Computed values

* gas-phase ligand exchange between TiHBr3 and AlH3 to form TiH2Br2 and AlH2Br: ωB97X-D3(BJ) r_Ti–H (new bond in product 1) 1.67 Å, Mayer bond order (MBO) of the newly formed Ti–H bond in the first product 0.97, Hirshfeld stockholder charge on the first product's titanium atom 0.41 e, interatomic distance R(Al-Br) of the newly created bond in the second product 2.25 Å, Mayer bond order (MBO) of the newly formed Al–Br bond in the second product 1.18, q_Hirshfeld(Al) in product 2 0.49 e